## In3Ga2Te3Se2 (I4/mmm)
DFT-PBEsol results
calculated band gap: 0.00 eV

## V4AlC2P(11-20) slab (P-6m2), slab thickness = 4.4 Å
DFT-PBEsol results
electron work function: 4.29 eV

## MgAl2GeN4 (I-42m)
PBEsol+D3(BJ) results
CBM effective mass: 0.37 m0

## Pt2S2SeTe (Cm)
DFT (LDA) results
density of states N(E) averaged over approximately EF ± 0.4 eV: 0.243 states/eV per atom